First-principles data

Crystal & Symmetry & Method & Result \\
\hline
BaGe$_7$P$_{12}$ & No. 148 & r2SCAN+rVV10 & volume 21.5 Å³ per atom \\
Na3RuH7 & Imm2 & r²SCAN & formation energy -0.31 eV per atom \\
barium thorium fluoride (BaThF$_6$) & No. 8 & r²SCAN & computed band gap 6.78 eV \\
potassium manganese sulfide (K$_2$Mn$_3$S$_4$) & No. 72 & r2SCAN+rVV10 & largest atomic moment 4.05 μB; magnetisation 0.00 T; lead of parallel spins over the best other order -336 meV per magnetic atom \\